Calculations on the reaction OctPO3H2 → C8H18O3P* + H* (by O-H scission; OctPO3H2 = octylphosphonic acid) on amorphous HfO2 surface with an OH density of 6.7 nm⁻² (2.39 nm² periodic slab model) with optB88-vdW//r2SCAN+rVV10 (remark: not checked against measurements; one patch of a glass that a learned potential made) yield an energy of the adsorbed products relative to the separated reactants of -2.89 eV.